Calculated properties

1. LiNiZnGa (space group #216): r²SCAN PDOS(E_F) of nickel 3d orbitals per eV per atom of Ni 0.48, PDOS(E_F) of zinc 3d orbitals per eV per atom of Zn 0.013, PDOS(E_F) of gallium 4s orbitals per eV per atom of Ga 0.049, PDOS(E_F) of gallium 4p orbitals per eV per atom of Ga 0.48
2. Pd5Sb (space group #65): r²SCAN PDOS(E_F) of palladium 4d orbitals per eV per atom of Pd 0.46, PDOS(E_F) of antimony 5s orbitals per eV per atom of Sb 0.12, PDOS(E_F) of antimony 5p orbitals per eV per atom of Sb 0.36
3. Sc2Ni3Zn2 (space group #166): r²SCAN PDOS(E_F) of scandium 3d orbitals per eV per atom of Sc 0.56, PDOS(E_F) of nickel 3d orbitals per eV per atom of Ni 0.33, PDOS(E_F) of zinc 3d orbitals per eV per atom of Zn 0.009
4. PrSn2 (space group Cmmm): r²SCAN PDOS(E_F) of praseodymium 5d orbitals per eV per atom of Pr 0.44, PDOS(E_F) of tin 5s orbitals per eV per atom of Sn 0.034, PDOS(E_F) of tin 5p orbitals per eV per atom of Sn 0.33
5. Ta4C2AsP (space group #187): r²SCAN PDOS(E_F) of tantalum 5d orbitals per eV per atom of Ta 0.46, PDOS(E_F) of carbon 2p orbitals per eV per atom of C 0.078, PDOS(E_F) of arsenic 4s orbitals per eV per atom of As 0.014, PDOS(E_F) of arsenic 4p orbitals per eV per atom of As 0.16, PDOS(E_F) of phosphorus 3p orbitals per eV per atom of P 0.12
6. BaSr2SbN (space group #123): r2SCAN+rVV10 PDOS(E_F) of barium 5d orbitals per eV per atom of Ba 0.015, PDOS(E_F) of strontium 4d orbitals per eV per atom of Sr 0.007, PDOS(E_F) of antimony 5s orbitals per eV per atom of Sb 0.00, PDOS(E_F) of antimony 5p orbitals per eV per atom of Sb 0.001, PDOS(E_F) of nitrogen 2p orbitals per eV per atom of N 0.074
7. Ti3Pd2In3 (space group #71): r²SCAN PDOS(E_F) of titanium 3d orbitals per eV per atom of Ti 0.75, PDOS(E_F) of palladium 4d orbitals per eV per atom of Pd 0.32, PDOS(E_F) of indium 5s orbitals per eV per atom of In 0.009, PDOS(E_F) of indium 5p orbitals per eV per atom of In 0.18
8. Pd3AuSn2 (space group #164): r²SCAN PDOS(E_F) of palladium 4d orbitals per eV per atom of Pd 0.26, PDOS(E_F) of gold 5d orbitals per eV per atom of Au 0.093, PDOS(E_F) of tin 5s orbitals per eV per atom of Sn 0.21, PDOS(E_F) of tin 5p orbitals per eV per atom of Sn 0.34
9. La3AuAl3Ge2 (space group #189): r²SCAN PDOS(E_F) of lanthanum 5d orbitals per eV per atom of La 0.64, PDOS(E_F) of lanthanum 4f orbitals per eV per atom of La 0.083, PDOS(E_F) of gold 5d orbitals per eV per atom of Au 0.19, PDOS(E_F) of aluminum 3p orbitals per eV per atom of Al 0.33, PDOS(E_F) of germanium 4s orbitals per eV per atom of Ge 0.030, PDOS(E_F) of germanium 4p orbitals per eV per atom of Ge 0.26
10. Ti3Ir4In (space group #123): r²SCAN PDOS(E_F) of titanium 3d orbitals per eV per atom of Ti 0.72, PDOS(E_F) of iridium 5d orbitals per eV per atom of Ir 0.26, PDOS(E_F) of indium 5s orbitals per eV per atom of In 0.049, PDOS(E_F) of indium 5p orbitals per eV per atom of In 0.17
11. Zr2IrP (space group #11): r²SCAN PDOS(E_F) of zirconium 4d orbitals per eV per atom of Zr 0.80, PDOS(E_F) of iridium 5d orbitals per eV per atom of Ir 0.33, PDOS(E_F) of phosphorus 3p orbitals per eV per atom of P 0.14
12. Zr6VTe2 (space group #189): r²SCAN PDOS(E_F) of zirconium 4d orbitals per eV per atom of Zr 0.52, PDOS(E_F) of vanadium 3d orbitals per eV per atom of V 0.46, PDOS(E_F) of tellurium 5s orbitals per eV per atom of Te 0.006, PDOS(E_F) of tellurium 5p orbitals per eV per atom of Te 0.036
13. LaYSbTe (space group #160): r2SCAN+rVV10 PDOS(E_F) of lanthanum 5d orbitals per eV per atom of La 0.67, PDOS(E_F) of lanthanum 4f orbitals per eV per atom of La 0.14, PDOS(E_F) of yttrium 4d orbitals per eV per atom of Y 0.62, PDOS(E_F) of antimony 5s orbitals per eV per atom of Sb 0.003, PDOS(E_F) of antimony 5p orbitals per eV per atom of Sb 0.078, PDOS(E_F) of tellurium 5s orbitals per eV per atom of Te 0.003
14. MgZrNiIr (space group #216): r²SCAN PDOS(E_F) of zirconium 4d orbitals per eV per atom of Zr 0.59, PDOS(E_F) of nickel 3d orbitals per eV per atom of Ni 0.71, PDOS(E_F) of iridium 5d orbitals per eV per atom of Ir 0.38
15. TiAuGa2 (space group #123): r²SCAN PDOS(E_F) of titanium 3d orbitals per eV per atom of Ti 1.22, PDOS(E_F) of gold 5d orbitals per eV per atom of Au 0.15, PDOS(E_F) of gallium 4s orbitals per eV per atom of Ga 0.028, PDOS(E_F) of gallium 4p orbitals per eV per atom of Ga 0.16
16. CeRh (space group #63): r²SCAN PDOS(E_F) of cerium 5d orbitals per eV per atom of Ce 0.55, PDOS(E_F) of cerium 4f orbitals per eV per atom of Ce 2.14, PDOS(E_F) of rhodium 4d orbitals per eV per atom of Rh 0.12
17. EuPtGe (space group #198): r²SCAN PDOS(E_F) of europium 5d orbitals per eV per atom of Eu 0.17, PDOS(E_F) of europium 4f orbitals per eV per atom of Eu 0.92, PDOS(E_F) of platinum 5d orbitals per eV per atom of Pt 0.084, PDOS(E_F) of germanium 4s orbitals per eV per atom of Ge 0.011, PDOS(E_F) of germanium 4p orbitals per eV per atom of Ge 0.16
18. Bi6GaO12 (space group #148): r²SCAN PDOS(E_F) of bismuth 6s orbitals per eV per atom of Bi 0.38, PDOS(E_F) of bismuth 6p orbitals per eV per atom of Bi 0.077, PDOS(E_F) of gallium 4s orbitals per eV per atom of Ga 0.003, PDOS(E_F) of gallium 4p orbitals per eV per atom of Ga 0.023, PDOS(E_F) of oxygen 2p orbitals per eV per atom of O 0.63
19. KCeCuCl6 (space group #15): r2SCAN+rVV10 PDOS(E_F) of cerium 5d orbitals per eV per atom of Ce 0.041, PDOS(E_F) of cerium 4f orbitals per eV per atom of Ce 4.91, PDOS(E_F) of copper 3d orbitals per eV per atom of Cu 2.99, PDOS(E_F) of chlorine 3p orbitals per eV per atom of Cl 0.27
20. UAsTe (space group #139): r²SCAN PDOS(E_F) of uranium 6d orbitals per eV per atom of U 0.13, PDOS(E_F) of uranium 5f orbitals per eV per atom of U 1.54, PDOS(E_F) of arsenic 4s orbitals per eV per atom of As 0.021, PDOS(E_F) of arsenic 4p orbitals per eV per atom of As 0.22, PDOS(E_F) of tellurium 5s orbitals per eV per atom of Te 0.003, PDOS(E_F) of tellurium 5p orbitals per eV per atom of Te 0.095
21. Fe2IrPt5 (space group Pbam): r²SCAN PDOS(E_F) of iron 3d orbitals per eV per atom of Fe 0.35, PDOS(E_F) of iridium 5d orbitals per eV per atom of Ir 0.90, PDOS(E_F) of platinum 5d orbitals per eV per atom of Pt 0.61
22. Pd2Pt3Au (space group #12): r²SCAN PDOS(E_F) of palladium 4d orbitals per eV per atom of Pd 1.33, PDOS(E_F) of platinum 5d orbitals per eV per atom of Pt 1.87, PDOS(E_F) of gold 5d orbitals per eV per atom of Au 0.44
23. Sc4Ru2PtIn (space group #166): r²SCAN PDOS(E_F) of scandium 3d orbitals per eV per atom of Sc 0.26, PDOS(E_F) of ruthenium 4d orbitals per eV per atom of Ru 0.25, PDOS(E_F) of platinum 5d orbitals per eV per atom of Pt 0.085, PDOS(E_F) of indium 5s orbitals per eV per atom of In 0.029, PDOS(E_F) of indium 5p orbitals per eV per atom of In 0.26
24. Y4BiAs2Te (space group #10): r2SCAN+rVV10 PDOS(E_F) of yttrium 4d orbitals per eV per atom of Y 0.42, PDOS(E_F) of bismuth 6s orbitals per eV per atom of Bi 0.002, PDOS(E_F) of bismuth 6p orbitals per eV per atom of Bi 0.10, PDOS(E_F) of arsenic 4s orbitals per eV per atom of As 0.003, PDOS(E_F) of arsenic 4p orbitals per eV per atom of As 0.053, PDOS(E_F) of tellurium 5s orbitals per eV per atom of Te 0.002